At the rev-vdW-DF2//r2SCAN+rVV10 level, the reaction [CH3O3S]* + MoCl5 → Cl* + [CH3O3S]MoCl4 at a full inhibitor layer of methanesulfonic acid (bound by MeSO3H + OH* → CH3SO3* + H2O; 3.6 per nm²) on amorphous Al2O3 with 7.2 OH per nm² (1.11 nm² cell) (remark: not checked against measurements; from a constrained structure, not a true saddle; one patch of a glass that a learned potential made; the slab has a lower form; the true top may be higher) shows an ETS − E(separated reactants) of 0.32 eV and an energy barrier with respect to the adsorbed state of 1.18 eV.
At the rev-vdW-DF2//r2SCAN+rVV10 level, the reaction Mo(CO)6 → Mo(CO)5* + CO* at a full inhibitor layer of butanal (bound by butanal → C4H7O* + ½ H2; 5.9 per nm²), less one molecule per cell, on bare (110) face of molybdenum (1.54 nm² of surface per supercell) (remark: not checked against measurements) shows an ETS − E(separated reactants) of 1.66 eV, an energy barrier with respect to the adsorbed state of 1.98 eV, a change in transition-state energy due to the inhibitor (inhibited − uninhibited, most favorable site on each) of 6.29 eV and a ΔE, separated reactants → adsorbed products of -0.29 eV.